Computed values

Compound, Symmetry, Case, Theory, Remark, Result
clean monoclinic ZrO₂(1̄11) surface, -, "ligand transfer O* + BBr3 → O-BBr2* + Br*, which hands Br to a top Zr atom (originally bonded to 6 O), lateral cell area of 1.33 nm²", r²SCAN+rVV10, the saddle covers only a later part of the step, "r(Br-Zr) at the TS, bond formed 4.21 Å; r(B-O) at the TS, bond formed 1.33 Å; r(B-Br) at the TS, bond broken 2.52 Å; lower bound on the imaginary frequency of the transition state 97 cm⁻¹"
PtAl₂ (platinum dialuminide), "Fm3̄m, cubic", "I in an interstitial position, lowest-energy site, I kicks out Pt and occupies its site, I coordinated by 8 Al and 1 Pt, host Pt displaced off-lattice, I referenced to gas-phase I2", DFT (r2SCAN), "not checked against measurements; the lowest interstitial has a host atom off its site, which may take a high barrier to reach; in the undisturbed crystal it would dissolve less, bind to vacancies much more strongly and perhaps move faster", E_sol (no ZPE) 2.28 eV; solution energy E_sol including zero-point energy 2.30 eV
CF₂/AlN(101̄0) with Al–F capping on every top Al and N–H capping on every top N, -, "coverage 1.08 per nm², reacted: CF3 (with F from the surface, on Al)", RPBE-D3//r²SCAN+rVV10, not checked against measurements; other products may be lower, "ΔE_ads, reactive, from the gas phase (exothermic < 0) -0.23 eV"
Mo₃Si (trimolybdenum silicide), "Pm3̄n, cubic", "C in an interstitial position, energetically preferred site, C with 1 Si and 1 Mo neighbors, CH₄ as the C source, H₂ released", PBEsol on rescaled r²SCAN geometries, not checked against measurements, E_sol (no ZPE) 4.87 eV; energy of dissolution (r2SCAN ZPVE included) 4.32 eV
a-InGaZnO (In:Ga:Zn = 10:1:1), -, "O atom (bonded to 2 In and 1 Ga; 3.41 Å from the defect) at an O vacancy holding one H (charge +1; as H on metal; the missing O was bonded to 4 In; nearest metals In at 2.0 Å, In at 2.5 Å, In at 2.6 Å, In at 3.4 Å and In at 4.2 Å)", LAK on r²SCAN geometries, such values missed their lab check; a learned potential made the glass, nuclear quadrupole coupling constant C_Q of ¹⁷O 4.67 MHz
reaction MoHCp(CO)3* → MoH(cyclo[CCHCHCHCH])(CO)3* + H* on Mo(110) precovered with 1.7 (Cp) per nm², -, simulation cell of 1.75 nm² in the surface plane, r²SCAN+rVV10//rev-vdW-DF2, "the same calculation in rev-vdW-DF2 missed its lab check on clean surfaces' barriers; an adsorbed state may be short-lived; it may split as it lands; the barrier may be too high, as the path starts above the reactants' lowest state", activation energy (E_a) relative to the adsorbed reactant state 1.90 eV
sapphire (aluminium oxide), -, "defect pair of C on the O site and Y on the Al site, charge +3, spin 1/2, about C1 symmetry, nucleus: Al with 5 O at 1.83 to 1.99 Å and 1 C at 2.19 Å, 2.19 Å from the atom with the most spin", PBEsol on HSE06 geometries, -, ²⁷Al C_Q 5.39 MHz; site spin magnetisation (Voronoi-cell integration) 0.025 electrons
an O vacancy with added 2 H near the interface of amorphous HfO2 on amorphous SiO2, -, 1.2 Å into the amorphous HfO2 from interface 1, DFT (r2SCAN), one site in one model; not checked against measurements, "binding energy against dissociation into 2 free H atoms (positive = bound), with charge 0 conserved 5.98 eV; −ΔE for the capture of 2 free H atoms, E_F at the CBM of a-HfO₂ 5.98 eV"
monoclinic gallia, -, "defect pair of Li on the Ga site and an O monovacancy, Ga site: 4-fold O coordination, mean distance 1.84 Å, O site: 3-fold Ga coordination, mean distance 1.91 Å, net moment 2 μB (q = +2) and 1 μB (q = +1)", hybrid DFT (HSE06), such energies were too low in their lab check, "photon energy of vertical emission on electron capture at charge +2, if radiative 2.32 eV"
V₂AlC (vanadium aluminum carbide), "P6₃/mmc, hexagonal", "Sb diffusion by exchange with a vacancy, replacing aluminum, with an aluminum-site vacancy as its partner", RPBE on r²SCAN geometries, not checked against measurements; activation energies built on it missed their lab check, "in-plane migration barrier, (001) plane 0.83 eV; peak energy of the highest impurity–vacancy exchange step, measured from the most strongly bound impurity–vacancy pair 0.53 eV"
gaseous GeH3(hmds), -, name: (bis(trimethylsilyl)amino)germane, G0W0@ωB97X-D3(BJ)//ωB97X-D3(BJ), -, "vertical ionization energy from occupied level 13 (counted from the HOMO, degenerate levels as one) 15.0 eV; vertical ionization energy from occupied level 14 (counted from the HOMO, degenerate levels as one) 16.4 eV; vertical ionization energy from occupied level 15 (counted from the HOMO, degenerate levels as one) 18.3 eV"
diamond cubic Si, Fd-3m, "As on Si's site next to Se on Si's site, in its lowest form at each charge", DFT (r2SCAN), -, "relaxation volume in charge state +1 with the Fermi level at the valence band maximum 9.0 Å3; relaxation volume at charge +1, Fermi level at the bottom of the conduction band 6.2 Å3; sensitivity of the defect formation energy to biaxial tensile strain in the (001) plane, charge state +1, electron chemical potential at the VBM -69 meV/%; lowest slope of formation energy vs. tensile strain among defect orientations, uniaxial stress along [110], charge +1, Fermi level at the valence band maximum -81 meV/%; max. dE_f/dε over orientations (uniaxial stress ∥ [110], tensile ε > 0, q = +1, E_F = E_VBM) 16 meV/%"